r2SCAN run on monoclinic AgGa6Pd2 in C2/m finished: energy of formation = -0.22 eV/atom
r2SCAN run on Sc2NS in R-3m finished: energy of formation = -2.11 eV/atom
r2SCAN run on MgHfAuZn in F-43m finished: energy of formation = -0.40 eV/atom
r2SCAN run on Ba3Au8Sn3 in C2/m finished: energy of formation = -0.60 eV/atom
r2SCAN+rVV10 run on HgAt3 in C2 finished: energy of formation = -0.15 eV/atom
r2SCAN run on triclinic KO8S2Yb in P-1 finished: energy of formation = -2.16 eV/atom
r2SCAN run on Ti3TaFe in C2/m finished: energy of formation = -0.02 eV/atom
r2SCAN run on tetragonal AlFeMn in I4mm finished: energy of formation = -0.14 eV/atom
r2SCAN+rVV10 run on monoclinic CH3CoNa3O7P2 in P2_1/m finished: energy of formation = -1.72 eV/atom
r2SCAN+rVV10 run on monoclinic Cr2KSe4 in P2/m finished: energy of formation = -0.94 eV/atom
r2SCAN+U run on monoclinic Cl4CoF2K2 in C2/m finished: energy of formation = -1.69 eV/atom
r2SCAN+rVV10 run on trigonal Br6InNaSr in P-31c finished: energy of formation = -1.61 eV/atom